According to HSE06, La4PoTe3 in Pm-3m has a density of states within about 0.4 eV of the Fermi level of 0.558 states/eV per atom. According to HSE06, the (101) surface of LiYF4 in I41/a (9.3 Å film) (remark: doubtful: the cell's symmetry or starting geometry may have kept it from a lower structure) has an electron affinity of 1.13 eV. At the HSE06 level, AlAu6Pd in #69 shows a density of states within about 0.4 eV of the Fermi level of 0.260 states/eV per atom. At the PBEsol level, a neutral Na monovacancy (VNa) (site 1 of 2) in CdGeNa2Se4 in #82 (32-atom cell, from the pure elements) shows a formation energy of 2.71 eV. According to PBEsol, a Zn atom occupying a Ga lattice site (ZnGa) (site 1 of 3) in Ca2Ga4InPt3 in #21 (1 in 12) has a density of states within about 0.4 eV of the Fermi level of 0.440 states/eV per atom. At the PBEsol level, Ag2CoNi3Sb8 in #8 shows a density of 8.187 g/cm³, a mean distance to the nearest neighbour of 2.603 Å, a lattice constant a of 20.25 Å, a lattice constant b of 4.073 Å, a lattice constant c of 7.060 Å and a β of the conventional cell of 96.83 °. According to PBEsol, CoNi in #164 has a net magnetic moment of 1.14 μB per atom. Experimentally, Co0.5Ni0.5 (alloy, Fm-3m) has a saturation moment per atom of 1.14 μB. At the PBEsol level, In6P4SbAs in Pm shows an energy of mixing from In3P2As and In3P2Sb in the Pmm2 structure of 0.541 meV/atom. According to HSE06, a B atom occupying a C lattice site (BC) in C2SiZr4 in #63 (1 in 8) (remark: doubtful: it includes the strain energy of another functional's geometry) has a substitution energy of 0.95 eV. According to MVS, the (11-20) facet of LaSr2Te3 in #164 (9.2 Å film) has a computed band gap of 0.00 eV. According to PBEsol, the (110) facet of COTi2 in #141 (4.5 Å film) has a computed band gap of 0.00 eV. According to LDA, CaCu3Ge3O12Si in #148 (remark: doubtful: it includes the strain energy of another functional's geometry) has an energy of mixing from CaCu3Ge4O12 and CaCu3Si4O12 in the Im-3 structure of 7.271 meV/atom.